CsAgZnI$_{4}$ in P2$_{1}$/m by r2SCAN+rVV10 → volume 39.0 Å³ per atom
YI$_{2}$F in Immm by r2SCAN+rVV10 → energy above hull 46 meV/atom, cohesive energy 4.58 eV/atom, density 4.44 g/cm³, formation energy with spin-orbit coupling -2.538 eV/atom
Ti$_{3}$Co$_{4}$Ge$_{2}$Si$_{2}$ in Immm by DFT-r2SCAN → nearest neighbours (Co–Si) 2.28 Å, nearest neighbours (Co–Ge) 2.30 Å, nearest neighbours (Ti–Ge) 2.64 Å, nearest neighbours (Ti–Si) 2.64 Å
BaAsO$_{3}$ in P1 by DFT-r2SCAN → shear modulus 15.6 GPa, Young's modulus 39.4 GPa, Poisson ratio 0.26, density 4.67 g/cm³, hydrostatic bulk modulus 22.9 GPa, universal anisotropy index 4.0
V4GaAlN2 in P-6m2 by DFT-r2SCAN → states at the Fermi level 0.56 per eV per atom
LiTlO in Pmmn by DFT-HSE06 → calculated band gap 1.20 eV
LaNb$_{2}$Ru$_{2}$ in I4/mmm by DFT-r2SCAN → volume 20.9 Å³ per atom
TiRh$_{3}$Ge$_{2}$ in P6$_{3}$/mmc by DFT-r2SCAN → mean Bader basin volume (Ti) 10.0 Å³, mean Bader basin volume (Rh) 16.5 Å³, mean Bader basin volume (Ge) 13.6 Å³
La4Bi2SbTe in P2/m by r2SCAN+rVV10 → elastic constant (C46) 20.5 GPa
MgRu$_{2}$B$_{2}$ in P4/mbm by DFT-r2SCAN → states at the Fermi level 0.39 per eV per atom
C$_{5}$H$_{6}$Br$_{2}$S$_{5}$ in P$\bar{1}$ by r2SCAN+rVV10 → distance to the next valence band 0.22 eV
Na$_{3}$Pu$_{3}$VS$_{8}$ in R$\bar{3}$m by DFT-r2SCAN → mean Bader basin volume (Na) 9.4 Å³, mean Bader basin volume (Pu) 19.9 Å³, mean Bader basin volume (V) 10.3 Å³, mean Bader basin volume (S) 31.9 Å³
Chevrel-phase PrMo$_{6}$S$_{8}$ by DFT-r2SCAN → resistivity times mean free path along worst axis 86.5 ×10⁻¹⁶ Ω m²
NbNiRhCu in I$\bar{4}$m2 by DFT-r2SCAN → elastic constant (C11) 277 GPa, elastic constant (C12) 193 GPa, elastic constant (C13) 194 GPa, elastic constant (C33) 317 GPa, elastic constant (C44) 105 GPa, elastic constant (C66) 139 GPa
LaMg$_{6}$Zn$_{6}$ in Immm by DFT-r2SCAN → mean Bader charge (La) 1.04 e, mean Bader charge (Zn) -1.41 e
Ta$_{2}$PtAl$_{3}$ in R$\bar{3}$m by DFT-r2SCAN → reflectance (450 nm) 53 %, reflectance (550 nm) 53 %, reflectance (633 nm) 54 %, reflectance (650 nm) 55 %
La2MgSn2 in P4/mbm by DFT-r2SCAN → mean Bader basin volume (La) 26.6 Å³, mean Bader basin volume (Mg) 17.2 Å³, mean Bader basin volume (Sn) 40.7 Å³
LaCuP$_{2}$ in Fmm2 by DFT-r2SCAN → electrons per atom (filled shells, La 5d) 2.1, electrons per atom (filled shells, La 4f) 0.2, band centre from the Fermi level (filled shells, La 4f) -1.90 eV, electrons per atom (filled shells, Cu 3d) 9.7, band centre from the Fermi level (filled shells, Cu 3d) -3.15 eV, electrons per atom (filled shells, P 3p) 3.7
BaIrCuGa$_{2}$ in P4/mmm by DFT-r2SCAN (remark: metallic, and in good metals electrons carry most of the heat) → bulk over shear modulus 2.52, longitudinal sound speed 4.05 km/s, transverse sound speed 2.07 km/s, mean sound speed 2.31 km/s, Debye temperature 243 K, minimum lattice thermal conductivity 0.57 W/(m K)
Zr$_{2}$IrIn in P4/mmm by DFT-r2SCAN → mean Bader charge (Zr) 1.32 e, mean Bader charge (Ir) -1.78 e, mean Bader charge (In) -0.86 e
CaY$_{3}$Co$_{8}$P$_{8}$ in P4/mmm by DFT-r2SCAN → largest spin moment within a sphere 0.87 μB, best other order less best altermagnet -153 meV per magnetic atom
C$_{11}$H$_{16}$Cl$_{2}$HgN$_{4}$ in P$\bar{1}$ by r2SCAN+rVV10 shifted to the HSE06 gap → refractive index at 589 nm (at 39° from c) 1.70, refractive index at 589 nm (at 39° from a) 1.76, refractive index at 589 nm (at 54° from b) 1.84
Ca3Pd3Au in Cmcm by DFT-r2SCAN → interband ε2 (3 eV) 7.3, interband ε2 (5 eV) 4.9
Sr$_{2}$NiO$_{4}$ in Fd$\bar{3}$m by r2SCAN+U → magnetisation 0.43 T, spin polarisation at Fermi level -100 %